Simulation summary

| Crystal | Case | Theory | Remark | Result |
|---|---|---|---|---|
| Si(001)-2×1 with all other surface sites capped by H | band of the rock of SiH3 bonded to Si (mixed with the motion of the slab's own bonds; 4 modes per cell) at the reacting site after the step Si2H6(g) → SiH3* + SiH3* (at the two atoms of one dimer (bare Si and bare Si)), in-plane cell area of 2.4 nm² | r2SCAN+rVV10 | not checked against measurements; this method's intensities are noisy on Si and Ge, and weak ones by twofold or more; the product may have lower forms | IIR per cell (E ⊥ surface) 0.7 km/mol |
| SiO2 (amorphous, surface OH: 4.1 nm⁻²) | band of the O-H stretch of OH bonded to Si (2 modes per cell) at the reacting site before the step O-H* + SiMe3Cl → O-SiMe2Cl* + CH4, in-plane cell area of 1.5 nm² | PBEsol | not checked against measurements; one small patch, and a learned potential made the glass; rough, from few k-points | total in-plane IR intensity per cell (both components added) 160 km/mol |